Calculated properties

At the HSE06 ΔSCF on r2SCAN+rVV10 geometries level, a C atom (in C2H6GaO; bonded to 3 H and C) of the adsorbed product of the step O-GaEt2* + H2O → O-GaEt(OH)* + C2H6 (earlier: GaEt3 binds at O-H and loses Et as C2H6) on α-cristobalite SiO₂(101) surface with 4.9 single silanol groups per nm² (0.61 nm⁻² coverage) (remark: its lab check passed, but had no case like this; the product may have lower forms) shows a C 1s core-electron binding energy (CEBE) from the adsorbate-free substrate's vacuum level on a scale anchored to one measured line of 290.25 eV.